The (110) surface of Zr2Ti2CrN5 (I4mm) (8.7 Å film) was studied in DFT-PBEsol (remark: not the ground state), where its work function equals 2.73 eV. Within DFT-PBEsol, Ba$_2$Ag(10-10) surface (P-3m1) (slab thickness = 12.3 Å) is found to have a work function of 2.34 eV. Within DFT-HSE06, RuAsSe(001) surface (P2$_1$) (slab thickness = 8.5 Å) is found to have a work function of 4.98 eV. A (110) slab of PdNi$_2$Zn$_3$ (film thickness ~8 Å) was studied in DFT-PBEsol, where its work function equals 4.62 eV. Within HISS, CaMg$_2$Cu$_4$(101) surface (I4/mcm) (slab thickness = 11.1 Å) is found to have a work function of 3.59 eV. The (110) surface of PtAu4Ag (Cmc21) (8.4 Å film) was studied in rMS-RPBEl, where its work function equals 4.91 eV. Within DFT-HSE06, Ni$_5$Zn$_2$As(100) surface (I4/mmm) (slab thickness = 5.4 Å) is found to have a work function of 4.62 eV. Within SOGGA, a two-dimensional (2D) nanosheet of PtNb$_2$S$_4$Se$_2$ (C2/m) (1-layer slab) is found to have a work function of 5.22 eV.